Computed values

Compound; Symmetry; Method; Result
Ca5RhPd4; P4/mmm; DFT (r2SCAN); "partial DOS of Ca 3d states at E_F per eV and Ca atom 0.24; partial DOS of Rh 4d states at E_F per eV and Rh atom 0.42; partial DOS of Pd 4d states at E_F per eV and Pd atom 0.12"
EuMgGe; Pnma, orthorhombic; DFT (r2SCAN); "partial DOS of Eu 5d states at E_F per eV and Eu atom 0.27; partial DOS of Eu 4f states at E_F per eV and Eu atom 0.74; partial DOS of Ge 4s states at E_F per eV and Ge atom 0.007; partial DOS of Ge 4p states at E_F per eV and Ge atom 0.13"
Y6Mg23As; Fm-3m, cubic; DFT (r2SCAN); "partial DOS of Y 4d states at E_F per eV and Y atom 1.25; partial DOS of As 4s states at E_F per eV and As atom 0.013; partial DOS of As 4p states at E_F per eV and As atom 0.066"
PaRuPH; P4/nmm, tetragonal; DFT (r2SCAN); "partial DOS of Pa 6d states at E_F per eV and Pa atom 0.39; partial DOS of Pa 5f states at E_F per eV and Pa atom 1.28; partial DOS of Ru 4d states at E_F per eV and Ru atom 0.35; partial DOS of P 3p states at E_F per eV and P atom 0.12; partial DOS of H 1s states at E_F per eV and H atom 0.003"
K4NaCe3S8; R-3m, rhombohedral; r2SCAN+rVV10; "partial DOS of Ce 5d states at E_F per eV and Ce atom 0.007; partial DOS of Ce 4f states at E_F per eV and Ce atom 4.86; partial DOS of S 3p states at E_F per eV and S atom 0.004"
La8RuZn2; C2/m; DFT (r2SCAN); "partial DOS of La 5d states at E_F per eV and La atom 1.10; partial DOS of La 4f states at E_F per eV and La atom 0.12; partial DOS of Ru 4d states at E_F per eV and Ru atom 0.46; partial DOS of Zn 3d states at E_F per eV and Zn atom 0.018"
CeAg3Br8; R-3m, rhombohedral; r2SCAN+rVV10; "partial DOS of Ag 4d states at E_F per eV and Ag atom 0.85; partial DOS of Ce 5d states at E_F per eV and Ce atom 0.10; partial DOS of Ce 4f states at E_F per eV and Ce atom 0.31; partial DOS of Br 4p states at E_F per eV and Br atom 0.63"
Li8CdGa2; R-3m, rhombohedral; DFT (r2SCAN); "partial DOS of Cd 4d states at E_F per eV and Cd atom 0.004; partial DOS of Ga 4s states at E_F per eV and Ga atom 0.060; partial DOS of Ga 4p states at E_F per eV and Ga atom 0.78"
Ni8Pd; I4/mmm, tetragonal; DFT (r2SCAN); "partial DOS of Ni 3d states at E_F per eV and Ni atom 1.18; partial DOS of Pd 4d states at E_F per eV and Pd atom 0.45"
MnNiRh3; Pnma, orthorhombic; DFT (r2SCAN); "partial DOS of Mn 3d states at E_F per eV and Mn atom 0.52; partial DOS of Ni 3d states at E_F per eV and Ni atom 0.89; partial DOS of Rh 4d states at E_F per eV and Rh atom 1.18"
Cs3CaCe2S6; C2/m, monoclinic; r2SCAN+rVV10; "partial DOS of Ca 3d states at E_F per eV and Ca atom 0.007; partial DOS of Ce 5d states at E_F per eV and Ce atom 0.004; partial DOS of Ce 4f states at E_F per eV and Ce atom 5.36; partial DOS of S 3p states at E_F per eV and S atom 0.003"
Ca3Mg3In2; P-62m, hexagonal; DFT (r2SCAN); "partial DOS of Ca 3d states at E_F per eV and Ca atom 0.48; partial DOS of In 5s states at E_F per eV and In atom 0.031; partial DOS of In 5p states at E_F per eV and In atom 0.65"